compound; symmetry; system; theory; remark; result
RuNiAl3; I4mm; neutral Ru vacancy, 25-atom cell, from the pure elements; PBEsol; -; E_f 2.10 eV
chalcopyrite GaAgTe₂; -; gallium-site cadmium (CdGa), substituted fraction x = 1/8; PBEsol; -; "lattice constant a 6.286 Å; c-axis lattice parameter 12.16 Å; average bond length at the dopant site (4 nearest neighbors) 2.768 Å; relative change in volume per atom 0.676 %"
rhombohedral NbZrCN; No. 160; (112̄0)-oriented surface, thickness t = 9.6 Å; PBEsol; -; "average nearest-neighbour interatomic distance 2.144 Å; separation of the film's two opposite outermost atomic planes 7.963 Å; minimum nearest-neighbour distance 2.063 Å"
tetragonal WGe₂; No. 139; -; rVV10; -; "N(E) within ~0.2 eV of E_F 0.317 states/eV per atom; average v_F 4.647 10⁵ m/s"
trigonal PbCd₂Cs₃F₉; No. 164; -; r2SCAN; -; "density 5.706 g/cm^3; average nearest-neighbour interatomic distance 2.446 Å; lattice constant a 6.494 Å; c-axis lattice parameter 7.981 Å; mean Pb–neighbor distance (6 nearest neighbors) 2.416 Å; mean Cd–neighbor distance (6 nearest neighbors) 2.241 Å"
MgZn2Te3; P-4m2; neutral Te vacancy (site 1 of 4), 24-atom cell, from the pure elements; PET-OMat-S (machine-learned potential); -; E_f 2.87 eV
SnBa₂O₄; -; film with its surfaces parallel to the (001) planes, ≈13 Å thick, Ba → Sr substitution at the outermost Ba sites; PBEsol; -; theoretical direct gap E_g,dir 2.630 eV
CrOBr; Pmmn; sheet, 2 layers; r2SCAN+rVV10; -; net magnetic moment μ 1.00 μB per atom
rhombohedral MgLiH₃; No. 161; (112̄0)-oriented surface, thickness t = 7.4 Å; PBE+D3; -; theoretical direct gap E_g,dir 3.357 eV
trigonal Sn₃N₄; No. 159; nitrogen-site carbon (CN) (site 4 of 4), substituted fraction x = 1/16; r2SCAN; -; substitution energy E_sub 2.71 eV
SnCuAg; -; film with its surfaces parallel to the (001) planes, ≈13 Å thick, Sn → Au substitution at the outermost Sn sites; PBEsol+D3(BJ); doubtful; electron work function 4.58 eV
monoclinic Ni₄MoTi; No. 12; (110)-oriented surface, thickness t = 7.5 Å; PBE; doubtful: it includes the strain energy of another functional's geometry; surface energy 2.90 J/m2
orthorhombic TaLaN₂O; No. 69; (110)-oriented surface, thickness t = 11.2 Å; WC; doubtful: it includes the strain energy of another functional's geometry; surface energy 1.41 J/m2
monoclinic MoWNbS₆; No. 8; -; rev-vdW-DF2; -; N(E) within ~0.2 eV of E_F 0.337 states/eV per atom
cubic ReTe₂; No. 205; (110)-oriented surface, thickness t = 9.2 Å; optB86b-vdW; doubtful: it includes the strain energy of another functional's geometry; surface energy 0.98 J/m2
monoclinic InCu₂LaO₄; No. 12; oxygen-site nitrogen (NO) (2-fold site), 12.5% N-doped, at a (001) biaxial strain of +2% (ordered structure's axes); HSEsol; -; "theoretical ε(lowest unoccupied) − ε(highest occupied) 1.466 eV; net spin magnetic moment per cell 1 μ_B; maximum local spin moment 0.422 μ_B"